r2SCAN meta-GGA predicts that VSi$_2$ (space group P6$_2$22, No. 180) (C40-type structure, tensile axis [0001], uniaxial stress state) (remark: run without spin, though a magnetic state lies lower at the highest stress) has a transverse strain (perpendicular to the load and to [2-1-10], at 15% tensile strain) of -1.9 %, a transverse strain (perpendicular to the load and to [2-1-10], at 17.5% tensile strain) of -2.1 %, a transverse strain (perpendicular to the load and to [2-1-10], at 20% tensile strain) of -2.4 %, a transverse strain (perpendicular to the load and to [2-1-10], at 22.5% tensile strain) of -2.6 % and a transverse strain (perpendicular to the load and to [2-1-10], at 25% tensile strain) of -2.9 %.